We ran hybrid DFT (HSE06) on NbBiCa2O6 (C2/m, No. 12) and found that its V/N is 13.9 Å^3/atom.
When Al3RhMg2 (R-3m, No. 166) (under 20 GPa) is calculated with r2SCAN+SOC, the density of states within about 0.2 eV of the Fermi energy is 0.274 states/eV per atom.
We ran MACE-MPA-0+D3(BJ) (machine-learned potential) on Zr2HfS6 (C2/m, No. 12) and found that its formation energy per atom is -1.66 eV atom⁻¹.
When Pb3CdSeTe3 (Cm) (+3% biaxial strain in the (001) plane, other dimensions held) is calculated with GFN1-xTB (tight binding), the elastic strain energy is 24.76 meV atom⁻¹ and the mean in-plane stress σ∥ (positive = tensile) is 4.122 GPa.